Simulation summary

Task: estimate the transition-state theory with Eckart tunneling on ωB97M-V//ωB97X-D3(BJ) result for Sn(CH₃)₂Cl₂ + HCl → Sn(CH₃)Cl₃ + CH₄ (gas-phase protonolysis) (remark: this method missed its lab check on rates).
Answer: log10 of the reaction probability per collision (100 °C, high-pressure limit) -20.5, log10 of the reaction probability per collision (200 °C, high-pressure limit) -17.1, log10 of the reaction probability per collision (300 °C, high-pressure limit) -14.8 and log10 of the reaction probability per collision (400 °C, high-pressure limit) -13.2